DFT (r2SCAN) gives cubic Ba8In3 in Pm-3m, #221 an interband ε2 (0.5 eV) of 14, an interband ε2 (0.75 eV) of 11, an interband ε2 (1 eV) of 24, an interband ε2 (1.25 eV) of 24, an interband ε2 (1.5 eV) of 18 and an interband ε2 (2 eV) of 6.7.
DFT (r2SCAN) gives Pd9AuSb2 in P4/mmm an interband ε2 (0.5 eV) of 73, an interband ε2 (0.75 eV) of 56, an interband ε2 (1 eV) of 65, an interband ε2 (1.25 eV) of 62, an interband ε2 (1.5 eV) of 41 and an interband ε2 (2 eV) of 26.
DFT (r2SCAN) gives cubic AgInScZr in F-43m, #216 an interband ε2 (0.5 eV) of 53, an interband ε2 (0.75 eV) of 54, an interband ε2 (1 eV) of 34, an interband ε2 (1.25 eV) of 26, an interband ε2 (1.5 eV) of 19 and an interband ε2 (2 eV) of 14.
DFT (r2SCAN) gives tetragonal CoNb4Si in P4/mcc, #124 an interband ε2 (3 eV) of 20 and an interband ε2 (5 eV) of 11.
DFT (r2SCAN) gives orthorhombic Ag9Sr3Zn2 in Immm, #71 an interband ε2 (0.5 eV) of 108, an interband ε2 (0.75 eV) of 57, an interband ε2 (1 eV) of 39, an interband ε2 (1.25 eV) of 27, an interband ε2 (1.5 eV) of 18 and an interband ε2 (2 eV) of 10.
DFT (r2SCAN) predicts that orthorhombic MgNi2P in Pnma, #62 has an interband ε2 (3 eV) of 11 and an interband ε2 (5 eV) of 6.6.
DFT (r2SCAN) predicts that hexagonal Co3Ni in P63/mmc, #194 has an interband ε2 (0.5 eV) of 54, an interband ε2 (0.75 eV) of 32, an interband ε2 (1 eV) of 24, an interband ε2 (1.25 eV) of 33, an interband ε2 (1.5 eV) of 43 and an interband ε2 (2 eV) of 36.
DFT (r2SCAN) predicts that LaAuGaAl2 in Imm2 has an interband ε2 (0.5 eV) of 25, an interband ε2 (0.75 eV) of 45, an interband ε2 (1 eV) of 38, an interband ε2 (1.25 eV) of 33, an interband ε2 (1.5 eV) of 32 and an interband ε2 (2 eV) of 24.